Simulation summary

[PBEsol on rescaled r²SCAN geometries] cubic Si (Fd3̄m), brittle cleavage along a (111) sheet of As solutes occupying Si lattice sites, 1.95 As atoms/nm² (1 per 4 primitive surface cells), charge-neutral supercell, cleaved between atomic layers 2.36 Å apart (remark: not checked against measurements; may depend on the slab's thickness; less certain, as the guest may lift the face's reconstruction): E_seg per As atom (bulk → relaxed cleavage surface, negative values weaken cohesion) = -0.93 eV, relative change in relaxed work of separation with respect to the pure crystal = -10.3 %, Griffith work of fracture after relaxation (both fracture surfaces together) = 2.54 J m⁻²